DFT results

[r²SCAN] 3C-SiC:P (F-43m, [P] = 1.5×10²¹ cm⁻³, 3.12% of C sites), periodic array of neutral dopants, at the undoped r2SCAN lattice (remark: not checked against measurements): mean lattice strain Δa/a on cell relaxation = 0.587 %, linear lattice strain per unit dopant concentration = 3.88 Å^3, calculated strain-only band gap change ΔEg on doping = 0.011 eV
[RPBE at r2SCAN's lattice] beta-silicon nitride, Si-Al pair (Si_N–Al_Si), charge +2, C1 symmetry, local vibrational mode: the highest of 3, mostly of atoms other than the defect's Al, in a phonon gap (remark: its lab check passed, but had no case like this): harmonic wavenumber = 807 cm⁻¹